Calculated properties

Crystal & Space group & Case & Theory & Remark & Calculated E$_{g}$ [eV] \\
\hline
(110) BaSrPt surface & F$\bar{4}$3m & thickness t = 5.3 Å & r²SCAN & - & 0.00 \\
ScZnIn$_{2}$ & - & (001) film, ~7 Å slab cut parallel to {0001} of the hexagonal parent structure, with Mg occupying the outermost In sites & r²SCAN & - & 0.00 \\
Ga2In2As3Sb & Cmm2 & - & N12 & - & 0.00 \\
Hf2TiSi2 & P4/mbm & (100) surface, 10.1 Å film & HSE & - & 0.00 \\
(010) ordered ZnGa$_{1.5}$Al$_{1.5}$ surface & Immm & thickness t = 9.9 Å & HSE & - & 0.00 \\
WSTe & Pm & - & rVV10 & - & 0.71 \\
Zn$_{2}$Sn$_{2}$BiAsSb$_{2}$ & P1 & - & HSE & doubtful & 0.26 \\
La3Mn2N5 & Immm & (100) surface, 7.2 Å film & GGA-PBEsol & not the ground state & 0.00 \\
(10$\bar{1}$0) Ti$_{5}$Si surface & R32 & thickness t = 8.6 Å & HSE & - & 0.00 \\
(010) Li$_{2}$TaO$_{3}$ surface & C2/m & thickness t = 13.2 Å & LDA & - & 0.35 \\
(100) CaPt$_{2}$GaSi surface & P4/nmm & thickness t = 8.3 Å & rev-vdW-DF2 & - & 0.00 \\
Sr2CaIr & Pnma & (010) surface, 9.7 Å film & r2SCAN+SOC & - & 0.00 \\
(110) Y$_{3}$Ru$_{2}$Au surface & P4/mmm & thickness t = 9.6 Å & GGA-PBEsol & - & 0.00 \\
ordered InAs$_{0.25}$Sb$_{0.75}$ & I$\bar{4}$2m & - & HSE12 & - & 0.43 \\
KMg2Zn2Bi3 & R-3m & - & GGA-PBEsol & - & 0.00 \\
TaRh & - & (001) film, ~11 Å slab cut parallel to {0001} of the hexagonal parent structure, with Cu occupying the outermost Rh sites & r²SCAN & - & 0.00 \\
(010) Sr$_{2}$IrGa$_{2}$ surface & C2/m & thickness t = 8.7 Å & HISS & - & 0.00 \\
PbSnSSe & R3m & (11-20) surface, 8.4 Å film & HSE & doubtful: the cells may differ in a second way, such as a distortion that only some of them made, so their differences needn't come from the stated change & 1.40 \\
(100) Au$_{3}$SbBi$_{2}$ surface & Cmcm & thickness t = 6.8 Å & HSE & - & 0.00 \\
ZrNiCuSi2 & I-4m2 & (100) surface, 7.4 Å film & HSE & - & 0.00 \\
TaTi3Nb10Pd2 & Pmmm & - & GGA-PBEsol & - & 0.00 \\
(010) Ca$_{3}$Ga$_{2}$Ge$_{2}$ surface & Immm & thickness t = 11.1 Å & HSE & - & 0.00 \\
Rb$_{2}$Se$_{5}$ & C2/m & - & r²SCAN & - & 1.15 \\
AlGa2S3 & Cm & - & rev-vdW-DF2 & - & 1.62 \\
MnAu$_{4}$Ag & P4/mmm & - & HSEsol & not the ground state & 0.00 \\
(100) ordered InAs$_{0.2}$Sb$_{0.8}$ surface & I$\bar{4}$ & thickness t = 20.3 Å & r2SCAN+D4 & - & 0.74 \\
Ti5In2Sn & I4/mmm & (100) surface, 10.3 Å film & HSE & - & 0.00 \\
HfTa6Mo2 & C2/m & (001) surface, 9.4 Å film & HSE & - & 0.00 \\
Ru4Rh5 & I4/mmm & (110) surface, 11.3 Å film & r²SCAN & - & 0.00 \\
(110) WFe$_{2}$Al surface & P4/mmm & thickness t = 12.1 Å & HSEsol & - & 0.00 \\
Y$_{3}$Sc$_{2}$ & R$\bar{3}$m & - & HSEsol & - & 0.00 \\
ordered Hf$_{0.5}$Zr$_{0.5}$MnRhGe & P$\bar{4}$m2 & - & LC-ωPBE & - & 4.88 \\